1. amorphous ternary oxide containing indium and zinc in a mole ratio of 5 to 1, O atom (neighbours In at 2.00 Å (which has 4 O), In at 2.03 Å (5 O), In at 2.19 Å (5 O); 3.04 Å from the defect) at an O vacancy (charge +2; the missing O was bonded to 1 In and 2 Zn; nearest metals In at 2.4 Å, Zn at 2.4 Å, Zn at 2.7 Å, In at 3.6 Å and In at 3.7 Å): r²SCAN with half a core hole (remark: such values missed their lab check; a learned potential made the glass) defect-induced shift of the same atom's O K-edge onset -0.73 eV, O K-edge absorption centroid shift relative to the same atom without the defect -0.20 eV